crystal  case  functional  proportion of Sb 5p character in the vertically ionised molecular orbital [%]  proportion of H 1s character in the vertically ionised molecular orbital [%]  r.m.s. radius of the orbital that loses an electron on vertical ionisation [angstrom]
gaseous Sb(SiH3)2  name: bis(silyl)antimony  ωB97M-V//ωB97X-D3(BJ)  90  8  1.8